First-principles data

## Ni2GaSi3 (P-4m2)
r2SCAN results
calculated density: 5.65 g/cm³
E_compound − E_competing phases: -29 meV per atom
cohesive energy per atom: 4.74 eV/atom
density of states at the Fermi level: 0.17 per eV per atom

## Pd3Tl2BiS (R3m)
r2SCAN results
atomic volume: 21.2 Å³/atom

## Na7Sb6S13 (R-3)
r2SCAN+rVV10 results
atomic volume: 22.8 Å³/atom

## Na5CuO2Se (P4/mmm)
HSE06 results
calculated smallest valence-to-conduction band separation at the same k-point: 3.22 eV

## Sr2TaMoO6 (P21/c)
r2SCAN+U results
max. atomic moment: 1.67 Bohr magnetons
magnetization: 0.00 T
energy of the lowest non-ferromagnetic order relative to the ferromagnetic state: -36 meV per magnetic atom

## Ag2MgF4 (Pbam)
PBE results
E_form: -2.04 eV/atom

## BaPdC2 (P4/nmm)
r2SCAN results
atomic volume: 22.6 Å³/atom

## FeRhO3 (R-3)
r2SCAN with spin-orbit coupling in second variation results
orbital magnetic moment of the most magnetic atom (r2SCAN): 0.028 Bohr magnetons

## Gd2MgGa2 (P4/mbm)
r2SCAN results
atomic volume: 23.9 Å³/atom

## KCrTe2 (R-3m)
r2SCAN results
remark: the magnetic order is undecided
net magnetization: 0.75 μ_B/atom

## K3NaAlH6 (P-3m1)
G0W0 from r2SCAN results
calculated E_g^dir (G0W0+SOC): 0.70 eV

## Li2BeTeBr2 (R3m)
r2SCAN results
calculated density: 3.55 g/cm³
E_compound − E_competing phases: 50 meV per atom
cohesive energy per atom: 3.25 eV/atom

## Cu6TaNbS8 (F-43m), gap: HSE06, wavelength: 589, thickness: 500
an independent-particle absorption spectrum (r2SCAN, shifted to HSE06's gap) results
Abbe no.: 9.8

## SrCaHf2O6 (Imm2)
PBE0 results
calculated bandgap energy: 6.51 eV

## PtRh2O4 (Pmmn)
r2SCAN results
max. atomic moment: 0.29 Bohr magnetons
magnetization: 0.00 T
spin polarization ratio at the Fermi energy (absolute value): 0.0 %
energy of the lowest non-ferromagnetic order relative to the ferromagnetic state: -8 meV per magnetic atom

## Zr3Ni4Ge2Te2 (I-42m)
r2SCAN results
atomic volume: 19.0 Å³/atom

## nickel(II) orthosilicate spinel, transition: Néel
r2SCAN+U fit to orders results
Curie-Weiss temperature from energy mapping: 11 K

## ZnFeO2 (Pna21)
PBE+U results
calculated density: 5.03 g/cm³

## LuCu2ScS4 (Pm)
r2SCAN results
atomic volume: 18.7 Å³/atom

## thorium nitride iodide (Pmmn)
r2SCAN+rVV10 results
calculated density: 6.87 g/cm³
E_compound − E_competing phases: 163 meV per atom
cohesive energy per atom: 6.10 eV/atom

## V4Ru3Ge (Im-3m), no spin
r2SCAN results
atomic volume: 13.4 Å³/atom

## Y2MgNi3Sb3 (P3m1)
r2SCAN results
calculated bandgap energy: 0.00 eV

## LiTl2CoCl6 (Fm-3m)
r2SCAN+rVV10 results
shear modulus μ: 17.5 GPa
elastic modulus: 45 GPa

## ordered CaTe0.5Se0.5 (R-3m)
r2SCAN results
atomic volume: 29.2 Å³/atom

## MnNbBr6 (Pnnm)
r2SCAN+U+rVV10 results
remark: the magnetic order is undecided
max. atomic moment: 4.48 Bohr magnetons
magnetization: 0.20 T
energy of the lowest non-ferromagnetic order relative to the ferromagnetic state: 0.3 meV per magnetic atom

## Ba2BiInTe5 (Cmc2_1)
an optimally tuned hybrid (PBE-based) results
tuned short-range Hartree–Fock exchange fraction: 28.1 %
⟨r²⟩ − ⟨r⟩² of the Wannier function used for tuning: 3.45 Å²

## RaHfF6 (Fm-3m)
DD-r2SCANH with spin-orbit coupling results
calculated bandgap energy: 12.67 eV

## Eu2HfO4 (P2_1/c)
PBE results
max. atomic moment: 6.58 Bohr magnetons
magnetization: 1.52 T
energy of the lowest non-ferromagnetic order relative to the ferromagnetic state: 2 meV per magnetic atom

## BaPbO2 (Cc)
r2SCAN results
E_form: -2.06 eV/atom

## iron trialuminide (P4_2/mnm)
r2SCAN results
atomic volume: 15.2 Å³/atom

## Ca2CrNbO6 (P21/c)
PBE results
max. atomic moment: 2.26 Bohr magnetons
magnetization: 0.00 T
energy of the lowest non-ferromagnetic order relative to the ferromagnetic state: -33 meV per magnetic atom

## SeOCl2 (P-1)
r2SCAN+D4 results
calculated smallest valence-to-conduction band separation at the same k-point: 3.34 eV